| Crystal | Symmetry | System | Theory | Workfunction [eV] |
|---|---|---|---|---|
| ZrTiN | Cmmm, no. 65 | (100) slab, 13.9 Å thick film | r2SCAN+SOC | 3.6 |